| Formula | Functional | Remark | Vacancy-mediated migration barrier of substitutional Al on Rh sites, as an Al–vacancy pair [eV] |
|---|---|---|---|
| diffusion of Al through the fcc Rh lattice | GGA-PBEsol | the same calculation in r2SCAN missed its lab check | 1.81 |